Calculated properties

Calculations on tetrakis(dimethylamido)hafnium adsorbed on a full inhibitor layer of methanethiol (bound by MeSH + OH* → CH3S* + H2O; 3.3 per nm²), less one molecule per cell, on a-HfO₂ with an OH site density of 6.7 sites/nm² (cell footprint 1.19 nm²) with HSE06-D3(BJ)//r²SCAN+rVV10 (remark: not checked against measurements; one patch of a glass that a learned potential made) yield a ΔE_ads for the molecularly adsorbed state (negative = stable) of -1.50 eV.

Calculations on SiH3(NSi2H6) adsorbed on bare TiN(100) slab (cell footprint 1.16 nm²) with optB88-vdW//r²SCAN+rVV10 (remark: not checked against measurements) yield a ΔE_ads for the molecularly adsorbed state (negative = stable) of -1.60 eV.

With rev-vdW-DF2//r²SCAN+rVV10, we obtain for MoCl5 adsorbed on a full inhibitor layer of 3-hexyne (bound by hexyne → C6H9* + ½ H2; 3.3 per nm²), less one molecule per cell, on Mo (110), bare (cell footprint 1.54 nm²) (remark: not checked against measurements) a ΔE_ads for the molecularly adsorbed state (negative = stable) of -4.49 eV.

With optB88-vdW//r²SCAN+rVV10, we obtain for bis(cyclopentadienyl)ruthenium adsorbed on a full inhibitor layer of acetylacetone (enol) (bound by Hacac + NH2* → C5H7O2* + NH3; 3.4 per nm²) on amorphous Si₃N₄ film surface with NH₂ and NH site densities of 4.3 and 4.3 nm⁻², respectively (cell footprint 1.16 nm²) (remark: not checked against measurements; one patch of a glass that a learned potential made; the slab has a lower form) a ΔE_ads for the molecularly adsorbed state (negative = stable) of -0.78 eV.

Calculations on tetrakis(ethylmethylamido)hafnium adsorbed on a full inhibitor layer of acetic acid (bound by AcOH + OH* → C2H3O2* + H2O; 3.4 per nm²), less one molecule per cell, on a-SiO₂ with an OH site density of 4.1 sites/nm² (cell footprint 1.45 nm²) with HSE06-D3(BJ)//r²SCAN+rVV10 (remark: not checked against measurements; one patch of a glass that a learned potential made; the slab has a lower form) yield a ΔE_ads for the molecularly adsorbed state (negative = stable) of -0.89 eV.

With optB88-vdW//r²SCAN+rVV10, we obtain for tris(dimethylamino)silane adsorbed on a full inhibitor layer of aniline (bound by aniline → C6H6N* + ½ H2; 2.0 per nm²) on bare W(110) (1.48 nm² cell) (remark: not checked against measurements; its electronic state is in doubt) a ΔE_ads for the molecularly adsorbed state (negative = stable) of -1.08 eV.

Calculations on bis(ethylcyclopentadienyl)ruthenium adsorbed on a full inhibitor layer of pentanenitrile (bound by BuCN → C5H8N* + ½ H2; 2.5 per nm²), less one molecule per cell, on Ru (0001), bare (cell footprint 1.57 nm²) with r²SCAN+rVV10 (remark: not checked against measurements) yield a ΔE_ads for the molecularly adsorbed state (negative = stable) of -0.92 eV.

With optB88-vdW//r²SCAN+rVV10, we obtain for MoO2Br2 adsorbed on a full inhibitor layer of aniline (bound by aniline + OH* → C6H6N* + H2O; 4.5 per nm²) on a-Al₂O₃ with an OH site density of 7.2 sites/nm² (cell footprint 1.11 nm²) (remark: not checked against measurements; one patch of a glass that a learned potential made; the slab has a lower form) a ΔE_ads for the molecularly adsorbed state (negative = stable) of -0.41 eV.